Simulation summary

formula  case  theory  remark  core-level O 1s binding-energy shift (relative to its element's mean in the defect-free film) [eV]
amorphous InZnO_x (In/Zn = 5/1)  O atom (of a hydroxyl; neighbours In at 2.12 Å (which has 5 O), In at 2.21 Å (6 O); H at 0.993 Å; 0.99 Å from the defect) at interstitial H (charge +1; as a hydroxyl; nearest metals In at 2.6 Å, In at 2.7 Å, In at 2.8 Å, In at 2.9 Å and In at 3.1 Å)  LAK ΔSCF on r²SCAN geometries  a learned potential made the glass; without the cell's charged background, about 0.2 eV higher per unit of positive charge  1.40